Computed values

## zinc-blende AlAs (F-43m), interstitial Na
r2SCAN results
shortest Na–Al bond length, q = +1: 2.63 angstrom